First-principles data

[PBEsol] YInSe₂ (yttrium indium selenide) (R3̄m), with the lattice vectors of ScInSe₂: average nearest-neighbour interatomic distance = 2.855 Å, average of the 6 shortest interatomic distances from the Y site = 2.789 Å
[r2SCAN] BaNiF₆ (barium nickel fluoride) (R3̄m): V/N = 13 Å³/atom
[PBEsol] Ba₃SnS₄ (barium tin sulfide) (Pmm2), under an applied pressure of 6 GPa: V/N = 26 Å³/atom
[r2SCAN] VMoF6 (R-3), +2.25% uniaxial strain along [11-20]: lowest zone-centre optic mode frequency (negative when imaginary) = 120.8 cm⁻¹
[DD-r2SCANH] ScSb₂Se₂S₂Br (C2/m), uniaxial strain ε = +2% along [010]: computed energy band gap = 1.9 eV
[PBEsol] ordered AlAs₀.₅P₀.₅ (C222): lowest zone-centre optic mode frequency (negative when imaginary) = 94.51 cm⁻¹, orientationally averaged electronic relative permittivity εr,∞ = 8.906, average κL at 300 K = 35.75 W/(m K), directionally averaged lattice thermal conductivity at 300 K without isotope scattering = 35.75 W/(m K), directionally averaged long-wavelength refractive index = 2.984
[SG4] NiLa₃O (nickel lanthanum oxide) (Pm3̄m): V/N = 23 Å³/atom
[SOGGA] Mg-In compound Mg₇In (Fm3̄m): electronic DOS in a window of about ±0.2 eV centered on the Fermi energy = 0.424 states/eV per atom, Voigt–Reuss–Hill shear modulus = 23.25 GPa, Hill-averaged Young's modulus = 58.53 GPa, elastic modulus C11 = 61.92 GPa, elastic modulus C12 = 29.61 GPa, elastic modulus C44 = 29.69 GPa
[PBEsol] GaAl₃As₃Bi (Pmm2): V/N = 25 Å³/atom
[r2SCAN] CaInP (calcium indium phosphide) (P3m1): V/N = 26 Å³/atom
[HSE06] Ti-Sn compound Ti₂Sn (Cmmm) (remark: without LO-TO splitting): maximum zone-center phonon frequency (no LO-TO splitting) = 286 cm⁻¹
[HSE12] LiCuSc₂Se₄ (lithium copper scandium selenide) (I4̄2m): V/N = 25 Å³/atom
[HSE06] MgHfSiO₅ (C2/c): computed energy band gap = 6.1 eV
[HSE12s+SOC] ScZn₃InO₆ (scandium zinc indium oxide) (R3m), under an applied pressure of 8 GPa: computed minimum vertical band gap = 3.622 eV
[PBEsol] Cd4MgZnSe5Te (Cm) (remark: doubtful): orientationally averaged electronic relative permittivity εr,∞ = 7.330, directionally averaged long-wavelength refractive index = 2.707
[r2SCAN] Nb₂WTiC₄ (niobium tungsten titanium carbide) (P3m1): formation energy = -0.3 eV/atom